crystal; system; functional; remark; result
wurtzite GaN with Ca on 25% of the cation sites and Nb on 12.5% of the cation sites; stress-free, one quasi-random Ga30Ca12Nb6N48 cell; LDA; not checked against measurements; longitudinal bulk acoustic wave velocity along the c axis, open circuit 5.67 km s⁻¹
amorphous In-Zn oxide (In:Zn = 1:2); "Zn atom (bonded to 5 O; 3.71 Å from the defect) at interstitial H (charge +1; as a hydroxyl; nearest metals Zn at 2.3 Å, Zn at 2.5 Å, In at 2.7 Å, In at 2.7 Å and In at 2.7 Å)"; HSE06 on r2SCAN geometries; "such values missed their lab check; a learned potential made the glass"; C_Q (e²qQ/h) of ⁶⁷Zn -16.2 MHz
amorphous In-Ga oxide (In:Ga = 1:5); "Ga atom (bonded to 4 O; 3.31 Å from the defect) at interstitial H (charge +1; as a hydroxyl; nearest metals Ga at 2.4 Å, Ga at 2.5 Å, In at 2.5 Å, Ga at 2.7 Å and Ga at 3.3 Å)"; HSE06 on r2SCAN geometries; "such values missed their lab check; a learned potential made the glass"; C_Q (e²qQ/h) of ⁷¹Ga 17.0 MHz
transition state of the gas-phase abstraction Ru(cod)(CO)3 + CH3 → Ru(cyclo[CH2CH2CHCHCH2CHCHCH])(CO)3 + CH4; "doublet path; cod: 1,5-cyclooctadiene"; ωB97X-D3(BJ); -; "distance between the C and H atoms of the bond being broken 1.27 angstrom; MBO of the breaking C–H bond 0.57; C···H separation in the nascent bond 1.45 angstrom; BO_Mayer(C–H) of the forming bond 0.47"
Ga-Zn-O in the amorphous phase (Ga:Zn at. ratio 1:5); "Zn atom (bonded to 4 O; 2.96 Å from the defect) at an O vacancy (charge +2; the missing O was bonded to 2 Ga and 1 Zn; nearest metals Zn at 2.3 Å, Ga at 2.9 Å, Ga at 2.9 Å, Zn at 3.0 Å and Zn at 3.2 Å)"; HSE06 on r2SCAN geometries; "such values missed their lab check; a learned potential made the glass; includes a lasting rearrangement of the glass"; C_Q (e²qQ/h) of ⁶⁷Zn 49.3 MHz
clean GaN(10-10) surface; In atom (bonded to 3 C, and to N of the surface) of intact adsorbed InMe3, surface coverage 1.01 nm⁻²; PBEsol ΔSCF on r2SCAN+rVV10 geometries; "its lab check passed, but had no case like this; its calibration, in a metal, may not carry over; at best metastable, as a reacted form is lower"; EB(In 3d5/2) (adsorbate-free surface E_vac = 0, calibrated to one experimental line) 448.66 eV
hexagonal BN; Si at the B position, q = 0, S = 1/2, nearly C_3v, lattice parameters fixed at experimental values; DD-PBE0 on HSE06 geometries; -; "total spin-up minus spin-down population of the B atoms 0.10 electrons; total spin-up minus spin-down population of the N atoms 0.32 electrons; total spin-up minus spin-down population of the Si atoms 0.58 electrons"
product complex of the gas-phase protolysis Ni(acac)2 + HI → Ni(acac)I + Hacac; "triplet; Hacac: acetylacetone (enol), acac: acetylacetonate"; ωB97X-D3(BJ); -; "distance between the Ni and O atoms whose bond is broken in the reaction 2.03 angstrom; Mayer bond index of the Ni-O bond that the reaction cleaves 0.32; distance between the H and I atoms whose bond is broken in the reaction 4.96 angstrom; Mayer bond index of the H-I bond that the reaction cleaves 0.00; Ni-I bond distance (bond that forms during the reaction) 2.50 angstrom; Mayer bond order for the nickel–iodine bond established in the course of the reaction 0.94"